{"compound": "CdP2", "space_group": "P21/c", "method": "DFT-r2SCAN", "crystallographic density D_x [g/cm3]": 4.113, "mean distance to the closest neighbouring atom [Å]": 2.306, "unit cell dimension a [Å]": 9.496, "b-axis length [Å]": 7.628, "lattice parameter c [Å]": 7.953, "β (conventional cell) [deg]": 102.1, "lab value": "CdP2 (tetragonal): density 4.19 g/cm³"}
{"compound": "A15 Nb3Au", "method": "DFT-PBE", "crystallographic density D_x [g/cm3]": 11.00, "mean distance to the closest neighbouring atom [Å]": 2.696, "unit cell dimension a [Å]": 5.236, "mean distance d_avg of the 14 nearest atoms from the Nb site [Å]": 3.043, "lab value": "a = 5.203 Å (A15, arc-melted, annealed 1 week at 1400 C)"}
{"compound": "Ge5HfN8", "space_group": "No. 6", "method": "DFT-PBE", "crystallographic density D_x [g/cm3]": 5.768, "mean distance to the closest neighbouring atom [Å]": 1.866, "unit cell dimension a [Å]": 8.186, "b-axis length [Å]": 3.165, "lattice parameter c [Å]": 8.229, "β (conventional cell) [deg]": 118.0}
{"compound": "Sr2AgAuSb2", "space_group": "No. 187", "method": "DFT-PBE", "crystallographic density D_x [g/cm3]": 6.913, "mean distance to the closest neighbouring atom [Å]": 3.013, "unit cell dimension a [Å]": 4.778, "lattice parameter c [Å]": 8.789, "mean distance d_avg of the 3 nearest atoms from the Sb site [Å]": 2.759}